First-principles data

amorphous-phase InGaZnO₄, Zn atom (bonded to 4 O; 3.67 Å from the defect) at an O vacancy (charge +2; the missing O was bonded to 2 In and 2 Zn; nearest metals Zn at 2.2 Å, In at 2.4 Å, In at 2.4 Å, Ga at 3.0 Å and Zn at 3.5 Å) | HSE06 on r²SCAN geometries (remark: such values missed their lab check; a learned potential made the glass; includes a lasting rearrangement of the glass; the sign means little, as η is near 1) | C_Q(⁶⁷Zn): 9.6 MHz
amorphous indium gallium zinc oxide with an atomic ratio of In:Ga:Zn = 1:3:2, Zn atom (bonded to 4 O at 1.89 to 2.09 Å), no defects, quench #4 | r²SCAN with semicore states (remark: such values missed their lab check; a learned potential made the glass) | C_Q(⁶⁷Zn): 23.7 MHz
amorphous indium gallium zinc oxide with an atomic ratio of In:Ga:Zn = 1:1:4, Zn atom (bonded to 4 O at 1.88 to 2.08 Å) (the 2nd highest in coupling of 3 such), no defects, quench #2 | LAK on r²SCAN geometries (remark: such values missed their lab check; a learned potential made the glass) | C_Q(⁶⁷Zn): -20.9 MHz
amorphous indium-zinc oxide (1:1 In:Zn), Zn atom (bonded to 5 O; 3.58 Å from the defect) at an O vacancy (charge 0; the missing O was bonded to 4 In; nearest metals In at 1.9 Å, In at 2.1 Å, In at 2.2 Å, In at 2.4 Å and Zn at 3.5 Å) | DFT-r2SCAN (remark: such values missed their lab check; a learned potential made the glass; it may ionize in a larger cell) | C_Q(⁶⁷Zn): -11.9 MHz | asymmetry ηQ of the quadrupole coupling tensor: 0.34
amorphous In-Ga-Zn oxide (In:Ga:Zn = 2:2:1), Zn atom (neighbours O at 2.02, 2.15, 2.18, 2.19 and 2.29 Å; H at 1.76 Å; nearest metal Ga at 3.05 Å; 1.76 Å from the defect) at interstitial H (charge -1; as H on metal; nearest metals Zn at 1.8 Å, In at 1.8 Å, Ga at 2.5 Å, Ga at 3.1 Å and In at 3.2 Å) | DFT-r2SCAN (remark: such values missed their lab check; a learned potential made the glass; usually not the lowest form at this charge) | C_Q(⁶⁷Zn): -11.5 MHz | asymmetry ηQ of the quadrupole coupling tensor: 0.54
amorphous indium-zinc oxide (1:5 In:Zn), Zn atom (bonded to 4 O at 1.90 to 2.00 Å), no defects, quench #1 | LAK on r²SCAN geometries (remark: such values missed their lab check; a learned potential made the glass) | C_Q(⁶⁷Zn): -15.9 MHz
amorphous indium-zinc oxide (1:3 In:Zn), Zn atom (bonded to 4 O; 3.69 Å from the defect) at interstitial H (charge -1; as a hydroxyl; nearest metals In at 2.3 Å, Zn at 2.4 Å, Zn at 2.6 Å, In at 2.7 Å and Zn at 2.7 Å) | HSE06 on r²SCAN geometries (remark: such values missed their lab check; a learned potential made the glass; it may ionize in a larger cell; metals trap two of the electrons, and in HSE06 such forms are almost never as stable as charge +1) | C_Q(⁶⁷Zn): 18.3 MHz